First-principles data

Q: What does GGA-PBEsol give for Mo<sub>5</sub>RuPtAl [Pmm2]?
A: The calculated energy gap is 0.00 eV.